DFT results

1. Sn$_{3}$Si$_{5}$ (space group #156): GFN1-xTB (tight binding) polycrystalline shear modulus in the Voigt-Reuss-Hill approximation 24.99 GPa, E$_{Hill}$ 66.57 GPa, elastic modulus C$_{11}$ 96.96 GPa, elastic modulus C$_{12}$ 43.62 GPa, elastic modulus C$_{13}$ 46.81 GPa, elastic modulus C$_{33}$ 132.1 GPa
2. GeSi$_{2}$N$_{4}$ (space group #6), +0.8% isotropic strain within the (001) plane: PBE average volume per atom 11 Å3/atom
3. Li$_{2}$TaNbO$_{6}$ (space group #146), applied [1-100]–[11-20] shear of +4.5%: GLLB-SC electron effective mass m* 1.19 m_0
4. Sn$_{2}$SeO$_{3}$ (space group #166): PBEsol (remark: doubtful) directionally averaged hole effective mass (harmonic mean) 1.272 m_0
5. ZrNiSi2 (space group Pmn21), +1.6% biaxial strain in the (001) plane, other dimensions held: PBE+rVV10L electronic DOS in a window of about ±0.2 eV centered on the Fermi energy 0.296 states/eV per atom
6. Ta$_{3}$SbO$_{10}$ (space group #25): PBE (remark: doubtful: it includes the strain energy of another functional's geometry) E$_{form}$ -2.4 eV/atom
7. Cd$_{3}$Se$_{2}$Te (space group #164): PET-OMat-S (machine-learned potential) E$_{form}$ -0.4 eV/atom
8. K2Br3 (space group R-3c), at 4 GPa: PBEsol lattice parameter a 8.331 Å, unit cell dimension c 13.96 Å, mass density 3.774 g/cm3, average nearest-neighbor distance 3.034 Å, minimum distance from Br to its nearest neighbors 3.038 Å, longest Br bond length in the first coordination shell 3.059 Å
9. NiCu$_{2}$ (space group #225): EAM (force field) average volume per atom 14 Å3/atom
10. ScGaO3 (space group R32), on the lattice of InGaO3: PBE lowest q = 0 optical phonon frequency ν$_{opt}$ (minus sign if imaginary) 136.3 cm^-1
11. L11 PtCu (space group #166): PBE electronic DOS in a window of about ±0.2 eV centered on the Fermi energy 0.417 states/eV per atom, mean Fermi speed 7.552 10⁵ m/s
12. Bi2Mn2Fe2O9 (space group P21/c): PBE+U E$_{form}$ -1.8 eV/atom